Calculated properties

Compound; Space group; Case; Functional; Remark; Result
AlP; F-43m; tensile loading in the [100] direction, uniaxial stress state; DFT-r2SCAN; -; "ε_trans along [010] at ε_axial = +1% -0.3 %; ε_trans along [010] at ε_axial = +2.5% -0.8 %; ε_trans along [010] at ε_axial = +5% -1.5 %; ε_trans along [010] at ε_axial = +7.5% -2.2 %; ε_trans along [010] at ε_axial = +10% -2.8 %; ε_trans along [010] at ε_axial = +12.5% -3.3 %"
Mo; Im-3m; ordered alloy formed by replacing 1 out of every 16 Mo atoms with Li, neutral Mo15Li supercell, space group Pm-3m, uniaxial tension along [100], transverse stresses relaxed; DFT-r2SCAN; -; "transverse strain perpendicular to the loading direction and to [010] at 1% tensile strain -0.3 %; transverse strain perpendicular to the loading direction and to [010] at 2.5% tensile strain -0.6 %; transverse strain perpendicular to the loading direction and to [010] at 5% tensile strain -1.3 %; transverse strain perpendicular to the loading direction and to [010] at 7.5% tensile strain -1.9 %; transverse strain perpendicular to the loading direction and to [010] at 10% tensile strain -2.6 %; transverse strain perpendicular to the loading direction and to [010] at 12.5% tensile strain -3.3 %"
Cu; Fm-3m; ordered alloy formed by replacing 1 out of every 16 Cu atoms with P, neutral Cu15P cell with Im-3m symmetry, [110] tension, lateral contraction and shears free to relax; DFT-r2SCAN; -; "ε_trans along [001] at ε_axial = +1% -0.9 %; ε_trans along [001] at ε_axial = +2.5% -2.2 %; ε_trans along [001] at ε_axial = +5% -4.6 %; ε_trans along [001] at ε_axial = +6.2% -5.9 %; ε_trans along [001] at ε_axial = +7.5% -7.3 %; ε_trans along [001] at ε_axial = +8.8% -8.8 %"
BaTiO3; P4mm; tetragonal perovskite structure, in tension along [111], other stresses relaxed; DFT-r2SCAN; in r2SCAN the structure is unstable, or nearly so, even before it's strained; "transverse strain perpendicular to the loading direction and to [1-10] at 1% tensile strain -1.3 %; transverse strain perpendicular to the loading direction and to [1-10] at 1.38% tensile strain -1.4 %; transverse strain perpendicular to the loading direction and to [1-10] at 1.75% tensile strain -1.4 %; transverse strain perpendicular to the loading direction and to [1-10] at 2.5% tensile strain -1.4 %; transverse strain perpendicular to the loading direction and to [1-10] at 5% tensile strain -1.7 %; transverse strain perpendicular to the loading direction and to [1-10] at 7.5% tensile strain -1.9 %"
CuBe; Pm-3m; tensile loading in the [110] direction, uniaxial stress state; DFT-r2SCAN; past the first instability in r2SCAN; "ε_trans along [001] at ε_axial = +7.5% -4.1 %; ε_trans along [001] at ε_axial = +10% -5.0 %; ε_trans along [001] at ε_axial = +12.5% -5.7 %; ε_trans along [001] at ε_axial = +15% -6.3 %; ε_trans along [001] at ε_axial = +17.5% -6.7 %; ε_trans along [001] at ε_axial = +20% -7.1 %"
RuO2; P4_2/mnm; rutile-type structure, uniaxial tension along [100], other stresses relaxed; DFT-r2SCAN; "run without spin, though a magnetic state lies lower at the highest stress; past the first instability in r2SCAN"; "ε_trans along [010] at ε_axial = +17.5% -12.3 %; ε_trans along [010] at ε_axial = +20% -13.4 %; ε_trans along [010] at ε_axial = +22.5% -14.5 %; ε_trans along [010] at ε_axial = +25% -15.5 %; ε_trans along [010] at ε_axial = +27.5% -16.3 %; ε_trans along [010] at ε_axial = +30% -17.1 %"
Ni2Si; Pnma; Co2Si-type, b < a < c, uniaxial tension along [100], all other stress components relaxed; DFT-r2SCAN; -; "transverse strain perpendicular to the loading direction and to [010] at 1% tensile strain -0.3 %; transverse strain perpendicular to the loading direction and to [010] at 2.5% tensile strain -0.7 %; transverse strain perpendicular to the loading direction and to [010] at 3.8% tensile strain -1.0 %; transverse strain perpendicular to the loading direction and to [010] at 4.4% tensile strain -1.1 %; transverse strain perpendicular to the loading direction and to [010] at 5% tensile strain -1.3 %; transverse strain perpendicular to the loading direction and to [010] at 6.2% tensile strain -1.6 %"
CoSi; P2_13; B20 structure, loaded in tension along [100] under uniaxial stress; DFT-r2SCAN; -; transverse strain perpendicular to the loading direction and to [010] at 30% tensile strain -6.9 %
Ge; Fd-3m; ordered alloy formed by replacing 1 out of every 16 Ge atoms with Zn, Ge15Zn (F-43m), uncharged cell, stretched in the [111] direction with all other strains free to relax; DFT-r2SCAN; -; "ε_trans along [1-10] at ε_axial = +1% -0.2 %; ε_trans along [1-10] at ε_axial = +2.5% -0.6 %; ε_trans along [1-10] at ε_axial = +5% -1.1 %; ε_trans along [1-10] at ε_axial = +7.5% -1.5 %; ε_trans along [1-10] at ε_axial = +10% -1.8 %; ε_trans along [1-10] at ε_axial = +12.5% -2.1 %"
ZrC; Fm-3m; tensile loading in the [111] direction, uniaxial stress state; DFT-r2SCAN; past the first instability in r2SCAN; "ε_trans along [1-10] at ε_axial = +32.5% -4.0 %; ε_trans along [1-10] at ε_axial = +35% -4.4 %; ε_trans along [1-10] at ε_axial = +37.5% -4.7 %; ε_trans along [1-10] at ε_axial = +40% -5.4 %"
W; Im-3m; ordered alloy formed by replacing 1 out of every 16 W atoms with Cr, neutral W15Cr supercell, space group Pm-3m, uniaxial tension along [100], transverse stresses relaxed; DFT-r2SCAN; run without spin, though a magnetic state lies lower at the highest stress; "ε_trans along [010] at ε_axial = +1% -0.3 %; ε_trans along [010] at ε_axial = +2.5% -0.7 %; ε_trans along [010] at ε_axial = +5% -1.3 %; ε_trans along [010] at ε_axial = +7.5% -2.0 %; ε_trans along [010] at ε_axial = +10% -2.7 %; ε_trans along [010] at ε_axial = +12.5% -3.5 %"
ZnTe; F-43m; in tension along [111], other stresses relaxed; DFT-r2SCAN; -; "ε_trans along [1-10] at ε_axial = +1% -0.2 %; ε_trans along [1-10] at ε_axial = +2.5% -0.5 %; ε_trans along [1-10] at ε_axial = +5% -1.0 %; ε_trans along [1-10] at ε_axial = +7.5% -1.4 %; ε_trans along [1-10] at ε_axial = +10% -1.6 %; ε_trans along [1-10] at ε_axial = +12.5% -1.8 %"
RuSi; Pm-3m; under a constant hydrostatic pressure of 8 GPa, in tension along [100], other stresses relaxed, stress and strain counted from the hydrostatic state; DFT-r2SCAN; past the first instability in r2SCAN; "ε_trans along [010] at ε_axial = +10% -2.5 %; ε_trans along [010] at ε_axial = +10.9% -2.8 %; ε_trans along [010] at ε_axial = +12.5% -3.4 %; ε_trans along [010] at ε_axial = +15% -4.4 %"
CdSe; P63mc; wurtzite structure, in tension along [0001], other stresses relaxed; DFT-r2SCAN; -; "transverse strain perpendicular to the loading direction and to [2-1-10] at 15% tensile strain -3.4 %; transverse strain perpendicular to the loading direction and to [2-1-10] at 16.5% tensile strain -3.3 %; transverse strain perpendicular to the loading direction and to [2-1-10] at 17.5% tensile strain -3.3 %; transverse strain perpendicular to the loading direction and to [2-1-10] at 18.1% tensile strain -3.1 %; transverse strain perpendicular to the loading direction and to [2-1-10] at 18.8% tensile strain -3.0 %; transverse strain perpendicular to the loading direction and to [2-1-10] at 20% tensile strain -2.6 %"
ZrO2; P4_2/nmc; tetragonal structure, [110] uniaxial tensile stress, remaining stresses relaxed to zero; DFT-r2SCAN; past the first instability in r2SCAN; "ε_trans along [001] at ε_axial = +50% 15.5 %; ε_trans along [001] at ε_axial = +52.5% 15.9 %; ε_trans along [001] at ε_axial = +55% 14.7 %"
Mo3Si; Pm-3n; Cr3Si prototype, [100] tensile loading, all other stresses zero; DFT-r2SCAN; -; "ε_trans along [010] at ε_axial = +15% -2.8 %; ε_trans along [010] at ε_axial = +17.5% -3.2 %"
TaC; Fm-3m; tensile loading in the [110] direction, uniaxial stress state; DFT-r2SCAN; past the first instability in r2SCAN; "ε_trans along [001] at ε_axial = +25% -4.0 %; ε_trans along [001] at ε_axial = +27.5% -4.2 %; ε_trans along [001] at ε_axial = +30% -4.5 %; ε_trans along [001] at ε_axial = +32.5% -4.7 %; ε_trans along [001] at ε_axial = +35% -5.0 %; ε_trans along [001] at ε_axial = +37.5% -5.2 %"
MoP; P-6m2; WC prototype, [0001] tensile loading, all other stresses zero; DFT-r2SCAN; past the first instability in r2SCAN; "ε_trans along [2-1-10] at ε_axial = +17.5% -5.9 %; ε_trans along [2-1-10] at ε_axial = +20% -6.8 %; ε_trans along [2-1-10] at ε_axial = +22.5% -7.7 %; ε_trans along [2-1-10] at ε_axial = +25% -8.5 %; ε_trans along [2-1-10] at ε_axial = +27.5% -9.2 %; ε_trans along [2-1-10] at ε_axial = +30% -9.9 %"
ZrN; Fm-3m; under a constant hydrostatic pressure of 4 GPa, in tension along [111], other stresses relaxed, stress and strain counted from the hydrostatic state; DFT-r2SCAN; -; "transverse strain perpendicular to the loading direction and to [1-10] at 15% tensile strain -3.4 %; transverse strain perpendicular to the loading direction and to [1-10] at 17.5% tensile strain -3.7 %; transverse strain perpendicular to the loading direction and to [1-10] at 20% tensile strain -3.9 %"
TiO2; I41/amd; anatase structure, in tension along [110], other stresses relaxed; DFT-r2SCAN; past the first instability in r2SCAN; "transverse strain perpendicular to the loading direction and to [001] at 22.5% tensile strain -7.0 %; transverse strain perpendicular to the loading direction and to [001] at 25% tensile strain -7.4 %; transverse strain perpendicular to the loading direction and to [001] at 27.5% tensile strain -7.7 %; transverse strain perpendicular to the loading direction and to [001] at 30% tensile strain -7.9 %; transverse strain perpendicular to the loading direction and to [001] at 32.5% tensile strain -8.1 %; transverse strain perpendicular to the loading direction and to [001] at 35% tensile strain -8.2 %"
TiAl; P4/mmm; L1₀, uniaxial compressive stress along [110], all other stress components zero; DFT-r2SCAN; past the first instability in r2SCAN; "lateral strain in the [001] direction at 26% axial compression 10.4 %; lateral strain in the [001] direction at 28% axial compression 11.2 %; lateral strain in the [001] direction at 30% axial compression 11.8 %"
VC; Fm-3m; in tension along [100], other stresses relaxed; DFT-r2SCAN; past the first instability in r2SCAN; "ε_trans along [010] at ε_axial = +20% -2.6 %; ε_trans along [010] at ε_axial = +22.5% -2.9 %"
Ag; Fm-3m; tensile loading in the [100] direction, uniaxial stress state; DFT-r2SCAN; -; "ε_trans along [010] at ε_axial = +1% -0.4 %; ε_trans along [010] at ε_axial = +2.5% -1.0 %; ε_trans along [010] at ε_axial = +5% -1.9 %; ε_trans along [010] at ε_axial = +7.5% -2.7 %; ε_trans along [010] at ε_axial = +10% -3.3 %"
Ti2N; P4_2/mnm; anti-rutile-type structure, in tension along [001], other stresses relaxed; DFT-r2SCAN; -; "ε_trans along [100] at ε_axial = +15% -3.0 %; ε_trans along [100] at ε_axial = +17.5% -3.5 %; ε_trans along [100] at ε_axial = +20% -3.9 %; ε_trans along [100] at ε_axial = +22.5% -4.4 %; ε_trans along [100] at ε_axial = +25% -4.8 %; ε_trans along [100] at ε_axial = +27.5% -5.3 %"
LiNbO3; R3c; LiNbO3-type structure, in compression along [0001], other stresses relaxed; DFT-r2SCAN; past the first instability in r2SCAN; transverse strain ε⊥ orthogonal to [2-1-10] and the load under an applied compressive strain of 16% 4.5 %
AlAs; F-43m; stretched along [100] with all other stress components relaxed to a constant 2 GPa hydrostatic tension, stress and strain in excess of their hydrostatic values; DFT-r2SCAN; -; "ε_trans along [010] at ε_axial = +1% -0.3 %; ε_trans along [010] at ε_axial = +2.5% -0.7 %; ε_trans along [010] at ε_axial = +5% -1.4 %; ε_trans along [010] at ε_axial = +7.5% -1.9 %; ε_trans along [010] at ε_axial = +10% -2.5 %; ε_trans along [010] at ε_axial = +12.5% -2.8 %"